Q: What does r2SCAN give for bradleyite (Na3Mg(CO3)(PO4))?
A: The 44 component of the elastic stiffness tensor in Voigt notation is 3.0 GPa, the 55 component of the elastic stiffness tensor in Voigt notation is 41.4 GPa, the 66 component of the elastic stiffness tensor in Voigt notation is 31.6 GPa, the 15 component of the elastic stiffness tensor in Voigt notation is 7.6 GPa, the 25 component of the elastic stiffness tensor in Voigt notation is 4.5 GPa and the 35 component of the elastic stiffness tensor in Voigt notation is -0.3 GPa.

Q: What does r2SCAN give for nalipoite (NaLi2PO4)?
A: The 44 component of the elastic stiffness tensor in Voigt notation is 58.1 GPa, the 55 component of the elastic stiffness tensor in Voigt notation is 22.8 GPa and the 66 component of the elastic stiffness tensor in Voigt notation is 58.7 GPa.

Q: What does r2SCAN give for BaZrGeO5 (space group C2/c) (remark: elastically unstable)?
A: The 46 component of the elastic stiffness tensor in Voigt notation is 24.2 GPa.

Task: estimate the r2SCAN result for BaBi6O4(AsO4)4 (space group P-1).
Answer: 11 component of the elastic stiffness tensor in Voigt notation 110 GPa, 12 component of the elastic stiffness tensor in Voigt notation 18.5 GPa, 13 component of the elastic stiffness tensor in Voigt notation 39.0 GPa, 22 component of the elastic stiffness tensor in Voigt notation 96.7 GPa, 23 component of the elastic stiffness tensor in Voigt notation 44.2 GPa and 33 component of the elastic stiffness tensor in Voigt notation 85.4 GPa

Q: What does r2SCAN give for intermetallic Sc3Cu2Zn4 (space group C2/m)?
A: The 44 component of the elastic stiffness tensor in Voigt notation is 49.9 GPa, the 55 component of the elastic stiffness tensor in Voigt notation is 51.9 GPa, the 66 component of the elastic stiffness tensor in Voigt notation is 51.7 GPa, the 15 component of the elastic stiffness tensor in Voigt notation is -18.2 GPa, the 25 component of the elastic stiffness tensor in Voigt notation is -9.2 GPa and the 35 component of the elastic stiffness tensor in Voigt notation is -12.5 GPa.

Task: estimate the r2SCAN result for argyrodite-type Ag7AsS6.
Answer: 11 component of the elastic stiffness tensor in Voigt notation 64.4 GPa, 12 component of the elastic stiffness tensor in Voigt notation 40.7 GPa and 44 component of the elastic stiffness tensor in Voigt notation 15.9 GPa

Q: What does r²SCAN+U give for MgFe4(PO4)4 (space group P-1)?
A: The 11 component of the elastic stiffness tensor in Voigt notation is 133 GPa, the 12 component of the elastic stiffness tensor in Voigt notation is 35.0 GPa, the 13 component of the elastic stiffness tensor in Voigt notation is 61.8 GPa, the 22 component of the elastic stiffness tensor in Voigt notation is 49.5 GPa, the 23 component of the elastic stiffness tensor in Voigt notation is 22.4 GPa and the 33 component of the elastic stiffness tensor in Voigt notation is 91.2 GPa.

Q: What does r²SCAN+rVV10 give for Ta4Pd3Te16 (space group C2/m)?
A: The 11 component of the elastic stiffness tensor in Voigt notation is 59.2 GPa, the 12 component of the elastic stiffness tensor in Voigt notation is 29.8 GPa, the 13 component of the elastic stiffness tensor in Voigt notation is 34.7 GPa, the 22 component of the elastic stiffness tensor in Voigt notation is 107 GPa, the 23 component of the elastic stiffness tensor in Voigt notation is 20.6 GPa and the 33 component of the elastic stiffness tensor in Voigt notation is 42.3 GPa.

Task: estimate the r²SCAN+rVV10 result for Hg5Se4S (space group R3m).
Answer: 11 component of the elastic stiffness tensor in Voigt notation 76.4 GPa, 12 component of the elastic stiffness tensor in Voigt notation 45.7 GPa, 13 component of the elastic stiffness tensor in Voigt notation 41.5 GPa, 33 component of the elastic stiffness tensor in Voigt notation 81.9 GPa, 44 component of the elastic stiffness tensor in Voigt notation 10.6 GPa and 14 component of the elastic stiffness tensor in Voigt notation -6.3 GPa

Q: What does r2SCAN give for tantalum monophosphide (space group I41md)?
A: The 11 component of the elastic stiffness tensor in Voigt notation is 380 GPa, the 12 component of the elastic stiffness tensor in Voigt notation is 165 GPa, the 13 component of the elastic stiffness tensor in Voigt notation is 137 GPa, the 33 component of the elastic stiffness tensor in Voigt notation is 312 GPa, the 44 component of the elastic stiffness tensor in Voigt notation is 123 GPa and the 66 component of the elastic stiffness tensor in Voigt notation is 204 GPa.

Task: estimate the r2SCAN result for intermetallic Au8In3Sn (space group Cm).
Answer: 46 component of the elastic stiffness tensor in Voigt notation 1.0 GPa

Task: estimate the r²SCAN+rVV10 result for Al2SeS2 (space group C2/m).
Answer: 11 component of the elastic stiffness tensor in Voigt notation 27.8 GPa, 12 component of the elastic stiffness tensor in Voigt notation 15.7 GPa, 13 component of the elastic stiffness tensor in Voigt notation 2.4 GPa, 22 component of the elastic stiffness tensor in Voigt notation 156 GPa, 23 component of the elastic stiffness tensor in Voigt notation 27.5 GPa and 33 component of the elastic stiffness tensor in Voigt notation 134 GPa